DFT results

| compound | symmetry | method | remark | ΔE_f [eV per atom] | experimental value |
|---|---|---|---|---|---|
| ordered Si0.75Ge0.25 | Imm2 | rSCAN | doubtful: it includes the strain energy of another functional's geometry | 0.03 | - |
| Hf3S2Se2Te2 | C2 | rVV10 | - | -1.23 | - |
| ordered Hf0.5Ti0.5Si | Pmn21 | revPBE | doubtful: it includes the strain energy of another functional's geometry | -0.75 | - |
| WMoS3Se | Pm | DFT (LDA) | doubtful: it includes the strain energy of another functional's geometry | -0.97 | - |
| ilmenite CdSnO3 | - | AM05 | doubtful: it includes the strain energy of another functional's geometry | -1.41 | - |
| Nb4C3N | Pm-3m | DFT-PBEsol | - | -0.78 | - |
| SrPdPt | Imma | DFT-PBEsol | - | -0.72 | - |
| InGaScAlO6 | Cm | DFT-PBE | - | -2.48 | - |
| Ta2PdS6 | C2/m | PET-OMat-S (machine-learned potential) | doubtful: it includes the strain energy of another functional's geometry | -0.84 | - |
| NbRh | P4/mmm | DFT-r2SCAN | - | -0.46 | - |
| NaMnP | P4/nmm | PET-OMat-S (machine-learned potential) | - | -0.48 | - |
| ordered Hf0.5Ti0.5Si2 | F222 | DFT-PBE | doubtful: it includes the strain energy of another functional's geometry | -0.51 | - |
| Cs4BiNbBr12 | R-3m | DFT-PBE | - | -1.41 | - |
| RuB2 | Pmmn | optB88-vdW | doubtful: it includes the strain energy of another functional's geometry | -0.24 | - |
| NiH | Fm-3m | BLYP | - | 0.03 | formation enthalpy -4.4 kJ/mol |
| FeCoNi2 | P4mm | PET-OMat-S (machine-learned potential) | - | -0.02 | - |
| YAlO3 | R32 | DFT (LDA) | doubtful: it includes the strain energy of another functional's geometry | -3.48 | YAlO3 (perovskite, Pnma): formation enthalpy -1813.4 kJ/mol (298 K) |
| ordered In0.625Ga0.375Te | C2 | DFT-r2SCAN | - | -0.36 | - |
| AgSe3 | Im-3m | DFT-r2SCAN | - | 0.06 | - |
| Cd8SeSTe6 | Cm | DFT-PBE | - | -0.41 | - |
| HfTiN | Pmn21 | PET-OMAD-S (machine-learned potential) | - | -1.41 | - |
| Hf3C2N | C2/m | DFT-PBEsol | - | -1.41 | - |
| InAlPSb | P3m1 | PET-OMAD-S (machine-learned potential) | - | -0.13 | - |
| α-SnS | Pnma | DFT-PBEsol | - | -0.51 | formation enthalpy -100.4 kJ/mol (298 K, marked uncertain) |